HSE gives an O vacancy with added N near the interface of amorphous Al2O3 on amorphous InGaZnO4 (0.6 Å into the amorphous Al2O3 from interface 1) (remark: one site in one model) a net spin moment (charge state +2) of 1 μB, a length of the N atom's shortest bond, to O (charge state +2) of 1.321 Å, an intrinsic atomic orbital (IAO) charge of the N atom (charge state +2) of -0.28 e and a largest Hirshfeld spin of one atom, on N (charge state +2) of 0.61 μB. HSE predicts that an N vacancy near the interface of amorphous Al2O3 on amorphous Si3N4 (0.2 Å into the amorphous Si3N4 from interface 2, at a site bonded to 2 Al + 2 Si) (remark: one site in one model; the defect moves or rebonds away from this site) has a net spin moment (charge state +3) of 0.00 μB and a shortest distance across the vacancy, Si-Al (charge state +3) of 2.62 Å. HSE gives an interstitial H atom close to the interface between SiO2 and 4H-SiC(1-100) (2.9 Å into the 4H-SiC from interface 1, bonded to 1 C + 1 Si at charge +1, bonded to 3 Si at charge -1) (remark: one site in one model) a net spin moment (charge state 0) of 1 μB, a length of the H atom's shortest bond, to C (charge state 0) of 1.085 Å, an intrinsic atomic orbital (IAO) charge of the H atom (charge state 0) of 0.14 e and a largest Hirshfeld spin of one atom, on Si (charge state 0) of 0.40 μB. HSE gives interstitial oxygen near the interface between amorphous HfO2 and the underlying amorphous In3GaZn2O8 (2.8 Å into the amorphous HfO2 from interface 1, bonded to 3 Hf + 1 O at charge +2, bonded to 3 Hf at charge -2) (remark: one site in one model; the defect moves or rebonds away from this site; a charge may be bound only by the small cell) a net spin moment (charge state +1) of 1 μB, a length of the O atom's shortest bond, to Hf (charge state +1) of 2.145 Å, an intrinsic atomic orbital (IAO) charge of the O atom (charge state +1) of -0.65 e and a largest Hirshfeld spin of one atom, on O (charge state +1) of 0.45 μB. HSE gives a dangling bond of N3≡Ga• type near the Si3N4 interface with both polar faces of Al0.25Ga0.75N (0.6 Å into the Al0.25Ga0.75N from interface 1, the metal face, (0001), of Al0.25Ga0.75N against Si3N4) (remark: one site in one model) a net spin moment (charge state +1) of 0.00 μB, a length of the Ga atom's shortest bond, to N (charge state +1) of 1.877 Å and an intrinsic atomic orbital (IAO) charge of the Ga atom (charge state +1) of 0.92 e. HSE predicts that an adatom of Ti on free-standing monolayer 2H-WSe2 (remark: the same atoms are lower as another defect; such sites, shapes and spins missed their lab check) has a net spin moment (charge -1) of 5 μB, a distance from the Ti atom to its nearest neighbour, Se (charge -1) of 2.63 Å, a height of the Ti atom above the sheet's outer atomic plane (charge -1) of 1.78 Å and a Bader charge of the Ti atom (charge -1) of 0.62 e. RPBE-D3(0) on r2SCAN+rVV10 geometries gives S/graphene (single atom, free-standing sheet, C₆-ring vacancy with its 6 edge atoms replaced by O) (at the transition state for passing through) a net spin moment of 2 μB. HSE gives silver on the boron site in freestanding monolayer h-BN (remark: may be a broken-symmetry spin state; such sites, shapes and spins missed their lab check) a net spin moment (charge +1) of 1 μB. HSE predicts that an O vacancy near the interface of GeO2 on Ge(001) (0.8 Å into the Ge from interface 2, at a site bonded to 2 Ge) (remark: one site in one model) has a net spin moment (charge state 0) of 0.00 μB and a shortest distance across the vacancy, Ge-Ge (charge state 0) of 2.67 Å. HSE gives Au substituting for S in free-standing monolayer 1T-SnS2 (remark: such sites, shapes and spins missed their lab check) a net spin moment (charge -1) of 0.0 μB, a distance from the Au atom to its nearest neighbour, Sn (charge -1) of 2.73 Å and a Bader charge of the Au atom (charge -1) of -0.40 e. HSE gives the Cl adatom defect in free-standing monolayer MoS2 (2H phase) (remark: such sites, shapes and spins missed their lab check) a net spin moment (charge +1) of 0.0 μB, a distance from the Cl atom to its nearest neighbour, S (charge +1) of 1.99 Å, a height of the Cl atom above the sheet's outer atomic plane (charge +1) of 1.88 Å, a Bader charge of the Cl atom (charge +1) of -0.14 e, a net spin moment (charge 0) of 1 μB and a distance from the Cl atom to its nearest neighbour, S (charge 0) of 2.45 Å. HSE gives Mo-substitutional Pd in freestanding ML 2H-MoSe2 (remark: may be a broken-symmetry spin state; such sites, shapes and spins missed their lab check) a net spin moment (charge -1) of 1 μB and a net spin moment (charge -2) of 0.0 μB. HSE gives an In vacancy with added H near the interface of amorphous HfO2 on amorphous In2O3 (3.0 Å into the amorphous In2O3 from interface 1) (remark: one site in one model) a net spin moment (charge state -2) of 0.00 μB, a length of the H atom's shortest bond, to O (charge state -2) of 0.971 Å and an intrinsic atomic orbital (IAO) charge of the H atom (charge state -2) of 0.38 e. r2SCAN+rVV10 predicts that atomic xenon (one atom) on free-standing perfect graphene (at the transition state for passing through) (remark: bonds of the sheet break open; the spin state depends on the k-mesh) has a net spin moment of 0.00 μB, a size of the largest atomic moment that opposes the main one (in its PAW sphere) of 0.23 μB and a size of the largest atomic moment (in its PAW sphere) of 0.36 μB. HSE gives Bi replacing one Se atom in isolated 1L puckered SnSe (remark: such sites, shapes and spins missed their lab check) a net spin moment (charge +2) of 1 μB, a distance from the Bi atom to its nearest neighbour, Sn (charge +2) of 2.98 Å, a Bader charge of the Bi atom (charge +2) of -0.05 e, a net spin moment (charge +1) of 0.0 μB, a distance from the Bi atom to its nearest neighbour, Sn (charge +1) of 2.96 Å and a Bader charge of the Bi atom (charge +1) of -0.23 e. HSE gives interstitial hydrogen near the interface between amorphous Al2O3 and the underlying amorphous SiO2 (2.1 Å into the amorphous Al2O3 from interface 1, bonded to 1 O at charge +1, bonded to 2 Al at charge -1) (remark: one site in one model; its depth differs with its charge) a net spin moment (charge state +1) of 0.00 μB, a length of the H atom's shortest bond, to O (charge state +1) of 0.966 Å and an intrinsic atomic orbital (IAO) charge of the H atom (charge state +1) of 0.38 e.